InGaZnO4 in a low-density amorphous state at 5.24 g/cm³, In atom (bonded to 5 O; 3.01 Å from the defect) at interstitial H (charge +1; as a hydroxyl; nearest metals Ga at 2.5 Å, Zn at 2.7 Å, In at 2.9 Å, Ga at 3.0 Å and In at 3.0 Å); LAK on r2SCAN geometries (remark: such values missed their lab check, which had only other elements; a learned potential made the glass); ¹¹⁵In C_Q: -158 MHz